First-principles data

CoGaGe (100) (P4/nmm) (7.8-Å-thick slab) was studied in GGA-PBEsol, where its surface formation energy equals 1.31 J/m².
SrIrCoO6 (P312) was studied in r²SCAN, where its ΔEf equals -1.46 eV/atom.
Within DFT-LDA, N substituting for C in Y2CS (R-3m) (1 in 7) (remark: doubtful: it includes the strain energy of another functional's geometry) is found to have a substitution energy of -3.53 eV.
In₃GaN₂As₂ (010) (Cm) (7.7-Å-thick slab) was studied in HSE, where its VBM depth below vacuum equals 5.49 eV.